Simulation summary

When a (0 0 1)-oriented ScMnGe surface (P4/nmm) (13.4 Å thick film) is calculated with HSE03, the total magnetic moment per atom is 1.2 Bohr magnetons per atom.
We ran BLYP on the (010) surface of Na3SbCo2O6 (C2/m) (13.6 Å film) and found that its total magnetic moment per atom is 0.5 Bohr magnetons per atom.
We ran DFT (r2SCAN) on VReMoO8 (P3m1) and found that its total magnetic moment per atom is 0.2 Bohr magnetons per atom.
When a (1 1 1)-oriented AuCu3-type uranium trialuminide surface (4.9 Å thick film) is calculated with MS-PBEl (remark: not the ground state), the total magnetic moment per atom is 0.7 Bohr magnetons per atom.
We ran hybrid DFT (HSE06) on MnSn₄Te₄Se (I4) and found that its total magnetic moment per atom is 0.5 Bohr magnetons per atom.
We ran DFT (LDA) on a (001) surface slab of Pd₂Ni (roughly 12 Å in thickness, corresponding to a {110} face of the cubic parent) and found that its total magnetic moment per atom is 0.5 Bohr magnetons per atom.
We ran DFT (r2SCAN) on the (110) surface of Ti3Ru (Fm-3m) (8.8 Å film) and found that its total magnetic moment per atom is 0.7 Bohr magnetons per atom.
When alpha-MnS (Fm-3m) is calculated with DFT-PBEsol, the total magnetic moment per atom is 2.0 Bohr magnetons per atom.
When a (3 1 1)-oriented L12 MnPt₃ surface (5.8 Å thick film) is calculated with hybrid DFT (HSE06), the total magnetic moment per atom is 1.3 Bohr magnetons per atom.
When the (11-20) surface of TaCrB4 (P6/mmm) (7.6 Å film) is calculated with DFT-PBEsol, the total magnetic moment per atom is 0.1 Bohr magnetons per atom.
When the (001) surface of UAs (Fm-3m) (8.5 Å film) is calculated with DFT (r2SCAN), the total magnetic moment per atom is 1.3 Bohr magnetons per atom.
We ran DFT (r2SCAN) on Mn₂GeO₄ (manganese orthogermanate) (Pbam) (remark: not the ground state) and found that its total magnetic moment per atom is 1.4 Bohr magnetons per atom.